Within r2SCAN+rVV10 with HSE06 band edges, a $\mathrm{v_{Te}}$ center in orthorhombic Ag1 Al1 Se1 Te1 (I2$_{1}$2$_{1}$2$_{1}$) (growth conditions most conducive to defect formation) (remark: further charges may be stable) is found to have a defect formation energy at the valence band maximum (q = +2) of 1.29 eV, a defect formation energy at the valence band maximum (q = +1) of 2.45 eV, a defect formation energy at the valence band maximum (q = 0) of 2.31 eV, a defect formation energy at the valence band maximum (q = -1) of 3.73 eV and a defect formation energy at the valence band maximum (q = -2) of 5.14 eV.
A $\mathrm{La_{Hg}}$ center in tetragonal Cs1 Hg1 Li1 Te2 (I$\bar{4}$m2) was studied in r2SCAN+rVV10 with HSE06 band edges, where its transition level ε(+/0) measured from the VBM equals 1.49 eV and its transition level ε(+/0) measured down from the CBM equals 0.01 eV.
Within r2SCAN with HSE06 band edges, a $\mathrm{Na_{Ba}}$ center in triclinic Ba1 F7 P1 (P$\bar{1}$) (remark: further charges may be stable) is found to have a transition level ε(0/-) measured from the VBM of 2.90 eV and a transition level ε(0/-) measured down from the CBM of 5.78 eV.
Electron self-trapping in monoclinic C$_{9}$H$_{5}$CrNO$_{4}$ (P2$_{1}$/c) was studied in r2SCAN+rVV10 (remark: the carrier may be free), where its energy gain of the trapped state over the delocalized state equals 0.25 eV, its E$_{c}$ − E$_{t}$ equals 0.57 eV and its energy cost of the lattice distortion equals 0.32 eV.
Within r2SCAN+rVV10 with HSE06 band edges, a $\mathrm{Br_{i}}$ center in tetragonal zinc bromide (I4$_{1}$/acd) is found to have a PL FWHM (300 K, electron capture, initial charge 0) of 0.61 eV.
A $\mathrm{Nb_{Li}}$ center in rhombohedral Li7 Nb1 O6 (R3) (3a site at (0, 0, 0)) was studied in DD-RSH-CAM (remark: The perfect crystal gains by a distortion that a defect or a carrier set off in another calculation, so it is probably unstable at 0 K, and these numbers are for the undistorted form), where its transition level ε(4+/3+) measured from the VBM equals 3.32 eV, its transition level ε(4+/3+) measured down from the CBM equals 3.95 eV, its transition level ε(-/2-) measured from the VBM equals 6.82 eV and its transition level ε(-/2-) measured down from the CBM equals 0.45 eV.
Within r2SCAN with HSE06 band edges, a $\mathrm{v_{Mg}}$ center in trigonal Mg3 Nb6 O11 (P$\bar{3}$m1) (lattice site 1a (0 0 0), growth environment most favourable for its incorporation) (remark: further charges may be stable) is found to have a defect formation energy at the valence band maximum (q = -2) of 2.64 eV.
Electron self-trapping in tetragonal strontium lanthanum gallate (I4mm) was studied in r2SCAN (remark: no self-trapped carrier was found), where its energy gain of the trapped state over the delocalized state equals 0.00 eV.
A random solid solution of Mo$_{0.65}$Pt$_{0.35}$S$_{2}$ (R3m) was studied in r2SCAN+rVV10 (remark: The cell didn't keep the structure that is given, since its atoms moved up to 1.4 Å from their sites, so its values are those of a distorted form), where its enthalpy of formation equals -0.60 eV per atom.
Within r2SCAN with HSE06 band edges, a $\mathrm{v_{As}}$ center in tetragonal As4 Cd1 Mg1 Si2 (I$\bar{4}$) is found to have a PL FWHM (300 K, electron capture, initial charge 0) of 0.30 eV.
Within r2SCAN, a random alloy of CoSnTa (I4/mcm) is found to have a mean atomic volume of 16.4 Å³ per atom.
Within HSE06, the (10$\bar{1}$) surface plane of monoclinic Ba2 Ca1 O6 U1 (P2$_{1}$/c) (O termination above O, from the bulk band edges) is found to have an ionization energy of 6.57 eV.
A $\mathrm{Mn_{Mg}}$ center in huntite (CaMg$_{3}$(CO$_{3}$)$_{4}$) was studied in r2SCAN with HSE06 band edges, where its transition level ε(2+/+) measured from the VBM equals 0.91 eV, its transition level ε(2+/+) measured down from the CBM equals 6.12 eV, its transition level ε(+/0) measured from the VBM equals 2.10 eV, its transition level ε(+/0) measured down from the CBM equals 4.94 eV, its transition level ε(0/-) measured from the VBM equals 6.24 eV and its transition level ε(0/-) measured down from the CBM equals 0.79 eV.
A $\mathrm{v_{S}}$ center in hexagonal Mo2 S3 Se1 (P$\bar{6}$m2) (2g site at (0, 0, 0.31)) was studied in r2SCAN+rVV10 with HSE06 band edges, where its transition level ε(0/-) measured from the VBM equals 0.88 eV, its transition level ε(0/-) measured down from the CBM equals 0.36 eV, its transition level ε(-/2-) measured from the VBM equals 0.90 eV and its transition level ε(-/2-) measured down from the CBM equals 0.34 eV.
Within r2SCAN+U, a random alloy of Ni0.5Mg0.5WO4 (P2/c) is found to have an average Ni–O nearest-neighbor distance of 2.07 Å and an average Mg–O nearest-neighbor distance of 2.09 Å.
Interstitial Fe in zinc-blende GaAs (F-43m) was studied in DD-RSH-CAM (remark: further charges may be stable), where its transition level ε(2+/+) measured from the VBM equals 1.09 eV and its transition level ε(2+/+) measured down from the CBM equals 0.44 eV.
Within r2SCAN with HSE06 band edges, a $\mathrm{N_{O}}$ center in γ-dicalcium silicate (4c site (0.41, 0.25, 0.25)) is found to have a transition level ε(+/0) measured from the VBM of 1.12 eV, a transition level ε(+/0) measured down from the CBM of 4.81 eV, a transition level ε(0/-) measured from the VBM of 2.83 eV and a transition level ε(0/-) measured down from the CBM of 3.10 eV.
Within r2SCAN+rVV10 with HSE06 band edges, N vacancy in C9H7NO4Zn (C2/c) (in equilibrium with the phases into which the crystal would decompose) is found to have a defect formation energy at the valence band maximum (q = +1) of 1.53 eV, a defect formation energy at the valence band maximum (q = 0) of 2.22 eV and a defect formation energy at the valence band maximum (q = -1) of 5.32 eV.
Within r2SCAN, an isolated Si solute atom in orthorhombic B2 Ir1 V2 (Pnnm) (remark: it replaces Ir) is found to have a dissolution enthalpy under solute-saturated conditions of 1.28 eV and a solute relaxation volume of -2.8 Å³ per solute atom.
Bi vacancy in NdBi2O4Br (P4/mmm) (in the growth that favours it most) was studied in r2SCAN with HSE06 band edges, where its defect formation energy at the valence band maximum (q = +1) equals 3.24 eV, its defect formation energy at the valence band maximum (q = 0) equals 4.18 eV and its defect formation energy at the valence band maximum (q = -3) equals 7.01 eV.
Within r2SCAN+rVV10 with HSE06 band edges, interstitial H in hexagonal GaTe (P63/mmc) (in the growth that favours it most) is found to have a defect formation energy at the valence band maximum (q = +1) of 1.52 eV and a defect formation energy at the valence band maximum (q = -1) of 2.04 eV.
A $\mathrm{Se_{Cd}}$ center in tetragonal Cd1 Se2 Zn1 (P$\bar{4}$m2) was studied in r2SCAN+rVV10 with HSE06 band edges (remark: further charges may be stable), where its ZPL position for electron capture by a center of charge +1 equals 1.38 eV, its relaxation energy E$_{rel}$ (electron capture, initial charge +1) equals 0.55 eV, its mean energy of the phonons coupled to electron capture by a center of charge +1 equals 18 meV, its classical ΔE$_{b}$ for nonradiative electron capture at charge +1 equals 0.31 eV, its photoluminescence peak energy for radiative recombination of a conduction-band electron with the defect in charge state +1 equals 0.83 eV and its PL FWHM (300 K, electron capture, initial charge +1) equals 0.40 eV.
Within r2SCAN, the (0001) surface plane of hexagonal rhodium monoboride (P6$_{3}$/mmc) (half a layer of Rh termination above B) is found to have a work function Φ of 4.43 eV.
An isolated Nb solute atom in tetragonal Ge2 Ni2 Y1 (I4/mmm) was studied in r2SCAN (remark: it replaces Y; with a chemical potential of -2.53 eV for the replaced atom), where its E$_{sol}$ relative to the pure solute element equals 0.13 eV.
The (01$\bar{1}$) surface plane of triclinic As2 O11 Te3 (P$\bar{1}$) (Te$_{3}$O$_{8}$ termination above 3 O) was studied in r2SCAN+rVV10, where its cleavage energy E$_{cl}$ equals 23.7 meV/Å^2 and its direction-averaged surface stress (tensile positive) equals 0.1 N/m.
Within r2SCAN, the (001) surface of GdTl (P4/mmm) (ending in half a plane of Gd over Tl) is found to have a Δz of surface Gd (positive away from the slab center) of -0.47 Å.
A $\mathrm{Dy_{La}}$ center in tetragonal Ba1 La2 S5 Zn1 (I4/mcm) was studied in r2SCAN with HSE06 band edges, where its number of unpaired spins in the +1 charge state (4f electrons not counted) equals 1 and its number of unpaired spins in the 0 charge state (4f electrons not counted) equals 0.00.
Within HSE06, a $\mathrm{Th_{i}}$ center in tetragonal thorium tetrachloride (I4$_{1}$/amd) (remark: From another starting structure this defect rearranged the whole cell, so a lower form exists, its energies are upper limits, and its levels may be wrong) is found to have a transition level ε(+/0) measured from the VBM of 4.53 eV, a transition level ε(+/0) measured down from the CBM of 0.78 eV, a transition level ε(0/-) measured from the VBM of 4.56 eV, a transition level ε(0/-) measured down from the CBM of 0.76 eV, a transition level ε(-/2-) measured from the VBM of 5.28 eV and a transition level ε(-/2-) measured down from the CBM of 0.04 eV.
A $\mathrm{Cl_{O}}$ center in tetragonal praseodymium oxytelluride (I4/mmm) was studied in HSE06 (remark: 4f levels left out), where its transition level ε(+/0) measured from the VBM equals 2.29 eV and its transition level ε(+/0) measured down from the CBM equals 0.07 eV.
A $\mathrm{H_{i}}$ center in orthorhombic B4 Ho1 Mo1 (Pbam) (growth conditions most conducive to defect formation) was studied in r2SCAN with HSE06 band edges, where its E$_{form}$ (E$_{F}$ at midgap) equals 1.56 eV.
Within r2SCAN, the (110) surface plane of monoclinic Co5 Ga1 (C2/m) (Co termination above Co, Co, Co and Co) is found to have a work function Φ of 4.47 eV.
Within r2SCAN with HSE06 band edges, Sr vacancy in α-SrCN2 (Pnma) (remark: further charges may be stable) is found to have a ZPL position for electron capture by a center of charge -1 of 2.93 eV, a relaxation energy E$_{rel}$ (electron capture, initial charge -1) of 0.86 eV, a mean energy of the phonons coupled to electron capture by a center of charge -1 of 52 meV, a Huang–Rhys factor (lower bound) for electron capture in the -1 charge state of 16.7, a classical ΔE$_{b}$ for nonradiative electron capture at charge -1 of 1.24 eV and a photoluminescence peak energy for radiative recombination of a conduction-band electron with the defect in charge state -1 of 2.07 eV.